At the HSE06 on r²SCAN geometries level, an O atom (bonded to 2 In and 1 Ga; 3.46 Å from the defect) at an O vacancy (charge 0; the missing O was bonded to 2 In and 1 Ga; nearest metals Ga at 1.6 Å, In at 1.7 Å, In at 2.2 Å, Zn at 3.8 Å and In at 3.9 Å) in amorphous In-Ga-Zn-O (In:Ga:Zn = 2:1:1) (remark: such values missed their lab check; a learned potential made the glass) shows a NQCC C_Q for ¹⁷O of 5.09 MHz.
At the LAK level, LiIrGa2 (Fm-3m) (remark: not checked against measurements) shows a ρ₀λ figure of merit in the constant-mean-free-path approximation of 8.44 ×10⁻¹⁶ Ω m².
At the optB88-vdW//rev-vdW-DF2 level, SiHF3* → SiF3* + H* on W(110) (remark: the same calculation in rev-vdW-DF2 missed its lab check; it probably has a faster way to split; no saddle was found on the path) shows an Ea along the proposed path (from the adsorbed reactant) of 0.05 eV and an Ea,app along the proposed path (gas-phase reactant as reference) of -0.23 eV.
At the r²SCAN-D4//ωB97X-D3(BJ) level, gaseous WF3(NH2) (name: amidotrifluorotungsten) (remark: not checked against measurements) shows an ionization energy without geometry relaxation of 8.63 eV, an adiabatic ionisation energy of 7.54 eV, a vertical electron affinity (VEA) of 0.93 eV, an EA (adiabatic) of 1.24 eV and a VDE (anion) of 1.47 eV.